Calculated properties

1. S_O near the a-HfO₂/monolayer MoS₂ interface, interface 2, depth 1.4 Å into a-HfO₂, 3 hafnium neighbors: HISS (remark: one site in one model; a metastable level in HSE06; a nearby site is lower; a lower state of another sort isn't counted; includes a wider rearrangement of the stack; the same calculation in HSE06 missed its lab check) (+3/+2) charge transition level above the VBM of monolayer MoS₂ 0.33 eV
2. interstitial oxygen close to the interface of a-SiO₂ on 1L MoS₂, 0.1 Å into the monolayer MoS2 from interface 1, bonded to 1 S at charge 0, bonded to 1 S at charge -2: r2SCAN+rVV10 (remark: one site in one model; one charge is only metastable; includes a wider rearrangement of the stack; not converged with the cell's size; a charge may be bound only by the small cell; the same calculation in HSE06 missed its lab check) (-1/-2) charge transition level above the VBM of monolayer MoS₂ 2.05 eV